Au5Sn [R32], Y substituting for Sn, 1 in 4
functional: BEEF-vdW
DOS near EF (about ±0.4 eV): 0.301 states/eV per atom